Calculated properties

crystal & symmetry & method & result \\
\hline
Ni$_6$GaAs & P4/mmm, no. 123 & HSE06 & computed VBM–CBM gap 0.00 eV \\
Zr$_6$PtBi & Pm$\bar{3}$, no. 200 & r2SCAN & electric field gradient V$_{zz}$ at Zr -10.2 ×10²¹ V/m²; Zr-site field-gradient asymmetry parameter 0.80; magnitude of C$_Q$(Zr) 43.3 MHz; highest pure quadrupole resonance frequency of zirconium 11.9 MHz; electric field gradient V$_{zz}$ at Pt 0.00 ×10²¹ V/m²; electric field gradient V$_{zz}$ at Bi 0.00 ×10²¹ V/m² \\
V4C3As & P63/mmc & r2SCAN & PDOS(E$_F$) of vanadium 3d orbitals per eV per atom of V 0.99; PDOS(E$_F$) of carbon 2p orbitals per eV per atom of C 0.11; PDOS(E$_F$) of arsenic 4s orbitals per eV per atom of As 0.039; PDOS(E$_F$) of arsenic 4p orbitals per eV per atom of As 0.24 \\
Am$_3$Si$_4$ & Immm, no. 71 & r2SCAN & bare Drude plasma energy 2.78 eV; lowest bare plasma energy over all polarisations 1.89 eV; lowest plasmon frequency 14.20 eV; solar absorptance α$_s$ (opaque) 53 %; VLT (10 nm film) 30 %; width of the hyperbolic region 0.00 eV \\
NiAgAl$_2$ & P4/mmm, no. 123 & r2SCAN & volume per atom 13.9 A^3/atom \\
Sr3Rh2Zn2 & Pbcm & r2SCAN & mean Bader effective charge Q$_B$ of Sr 1.23 e; mean Bader effective charge Q$_B$ of Rh -1.37 e; mean Bader effective charge Q$_B$ of Zn -0.48 e \\
WCrFeAl & F$\bar{4}$3m, no. 216 & r2SCAN & abs. cross section per particle volume (small sphere in water, 400–700 nm) 7.5 μm²/μm³; abs. cross section per particle volume (small sphere in water, 700–1350 nm) 3.3 μm²/μm³ \\
Pu$_2$CuSi$_2$ & C2/m, no. 12 & r2SCAN & electric field gradient V$_{zz}$ at Cu -0.97 ×10²¹ V/m²; Cu-site field-gradient asymmetry parameter 0.47; magnitude of C$_Q$(Cu) 5.18 MHz; highest pure quadrupole resonance frequency of copper 2.69 MHz \\